Compound	Space group	Functional	Formation energy from a machine-learning potential on its own relaxed structure without DFT relaxation [eV/atom]	ΔE_MLIP vs. competing phases (MLIP-relaxed, not DFT-relaxed) [meV/atom]
Al₂BiNaO₆	R3	a learned potential, on a structure that the potential relaxed and DFT didn't	-2.247	126